{"formula": "copper (100) (clean starting surface, added chlorine coverage 7.9 nm⁻²)", "case": "recoil ejection of Cu from the surface, kick along the outward normal to the Cu atom, which has 8 Cu-Cu and 2 Cu-Cl bonds to the surface and lies 1.66 Å below the highest atom, 1.01 nm² cell at 0 K, one trajectory after a recoil of 6.237 eV, the departing fragment being the kicked atoms with any ligands that hung on them, less any that have broken away", "xc": "r2SCAN molecular dynamics", "F_max, restoring force on the departing fragment [eV/Å]": 3.07, "Δz at F_max for the departing fragment [Å]": 5.13}
{"formula": "amorphous Ga-Zn oxide (Ga:Zn = 5:1)", "case": "H atom (neighbours Ga at 1.58 Å (which has 3 O), Ga at 1.76 Å (4 O); nearest O at 2.29 and 2.45 Å) at an O vacancy with one H 4.0 Å away (charge +1; as H on metal; the missing O was bonded to 3 Ga; the metals nearest to the vacant site are Ga at 1.7 Å, Ga at 2.1 Å, Ga at 2.4 Å, Ga at 3.0 Å and Ga at 3.4 Å)", "xc": "LAK on r2SCAN geometries", "remark": "such values missed their lab check, which had only other elements; a learned potential made the glass; includes a lasting rearrangement of the glass", "²H quadrupole coupling C_Q (eQV_zz/h) [MHz]": 0.109, "asymmetry parameter η of the electric field gradient tensor": 0.14}
{"formula": "N on O's site with added F near the interface of amorphous Al2O3 on amorphous InGaZnO4", "case": "0.2 Å into the amorphous InGaZnO4 from interface 1", "xc": "TASK", "remark": "one site in one model; one charge is only metastable; includes a wider rearrangement of the stack; an unsure charge correction; its depth differs with its charge; the same calculation in HSE06 missed its lab check", "(+5/+4) charge transition level above the VBM of amorphous InGaZnO4 [eV]": -1.65}
{"formula": "alpha-quartz SiO2", "case": "B in an interstitial position, net spin 0 μB at charge +1 and 1 μB at charge 0, in a metastable form at charge 0", "xc": "DD-r2SCAN", "remark": "one charge is never the lowest (negative U); from an extrapolated curve; such barriers missed their lab check, and real ones can be far lower", "electron capture barrier Eb (classical, CCD, initial charge state q = +1) [eV]": 0.01, "Marcus barrier height for electron trapping at the defect with charge +1 [eV]": 0.01}